Simulation summary

At the revTPSS level, AgY (Pm-3m) shows a density of states N(E) averaged over approximately EF ± 0.4 eV of 0.890 states/eV per atom. According to MACE-MPA-0 (machine-learned potential), neutral interstitial O in AlP (aluminum phosphide) (Imm2) (32-atom supercell at -1% equibiaxial strain parallel to (110), Al-rich growth conditions) has an E_f of -1.84 eV. At the PET-MAD-S 1.6 (machine-learned potential) level, the Al2Ga3Sb5 (11-20) surface (R3m) (6.6 Å thick) shows a surface energy σ of 0.63 J/m2. According to MACE-MPA-0 (machine-learned potential), WTiO4 (P2/c) (remark: doubtful: it relaxed to a cell whose proportions differ from the given one's by over 8%) has a lowest optical-branch frequency at the BZ center (negative for an imaginary mode) of 75.95 cm⁻¹. At the PBE+D3(BJ) level, the (11-20) surface of Sn3Ge (P3m1) (6.8 Å film, hydrogen-capped) shows an ionization potential of 5.05 eV. At the PBE level, a Cu atom occupying a Pd lattice site in pyrite palladium diselenide (12.5% Cu-doped) shows a density of states N(E) averaged over approximately EF ± 0.4 eV of 0.552 states/eV per atom. According to PBE+D3(BJ), neutral interstitial Li in CGeSi2 (P-4m2) (32-atom supercell) has a density of states N(E) averaged over approximately EF ± 0.4 eV of 0.179 states/eV per atom. At the PBEsol level, the (10-10) surface of PtBi2 (P31m) (17.3 Å film) shows a vacuum work function of 4.23 eV. At the LDA level, Pb substituting for In in InTe (P63/mmc) (under -1.2% of biaxial strain in the (0001) plane, 1 in 16) (remark: doubtful: the moment doesn't fit the electron count, so bands are partly filled on this k-mesh) shows a theoretical HOMO-LUMO gap of 0.000 eV. At the PBE level, the AuCuHf4 (100) surface (C2/m) (11.4 Å thick) shows a surface energy σ of 2.65 J/m2. According to mBJ, a La atom occupying a Zr lattice site in HfZrO4 (HZO) (Pc) (1 in every 4 substituted) has a theoretical maximum gap around the Fermi energy of 2.805 eV and a theoretical HOMO-LUMO gap of 2.265 eV. At the PBE level, a (100)-cut slab of Ge4MnNb (t_film ≈ 8 Å, surface ∥ parent {001}_tet, Si replacing the outermost Ge) shows a magnetization M of 0.29 μB/atom. According to PBE, the In3Mg (100) surface (I4/mmm) (9.2 Å thick) has a vacuum work function of 3.97 eV. At the r2SCAN level, a neutral vacancy on the Al sublattice in NiAs-type aluminum arsenide (arsenic-rich, 72 atoms/cell) shows an E_f of 0.99 eV. According to MACE-MPA-0+D3(BJ) (machine-learned potential), a neutral Zn vacancy in LaZnPO (P4/nmm) (under -2.4% of biaxial strain in the (001) plane (on the ordered crystal's own axes), 32-atom cell, from the pure elements) has an E_f of 1.03 eV. At the r2SCAN level, a freestanding sheet of SSe5Sn3 (remark: doubtful) shows an EA of 5.18 eV. At the r2SCAN level, the GeO4Sn (001) surface (I4_1/a) (8.0 Å thick) shows a mean NN distance of 1.832 Å, a film thickness (nucleus to nucleus) of 7.266 Å and a separation of the closest pair of atoms of 1.786 Å. According to SevenNet-0 (machine-learned potential), HfO10Sc4Zr (Amm2) has a ΔEf of -3.56 eV per atom. According to GFN1-xTB (tight binding), NbSSe3W (P3m1) (remark: doubtful: it relaxed to a cell whose proportions differ from the given one's by over 8%) has a density of states N(E) averaged over approximately EF ± 0.4 eV of 0.550 states/eV per atom. According to HSE06, Sr2ZrTiO6 (P4/m) has a theoretical VBM–CBM gap of 3.91 eV. At the revPBE level, a neutral Si vacancy (next to 1 C) in Si3CGe2 (Cm) (30-atom cell, from the pure elements) (remark: doubtful: it includes the strain energy of another functional's geometry) shows an E_f of 1.43 eV. At the PET-MAD-S 1.6 (machine-learned potential) level, the As6Ga5In (010) surface (Cm) (6.1 Å thick) shows a surface energy σ of 0.69 J/m2. According to PBE, a Bi atom occupying a Pb lattice site in rock-salt lead selenide (25% Bi-doped) has a unit-cell edge length a of 6.202 Å, a mean dopant–neighbour distance over the 6 closest atoms of 3.101 Å and a change in cell volume per atom of -0.577 %. According to PBEsol, a neutral vacancy on the N sublattice (site 3 of 3) in N3TaTi2 (P-3m1) (48-atom supercell, elemental reference states) has an E_f of 2.04 eV.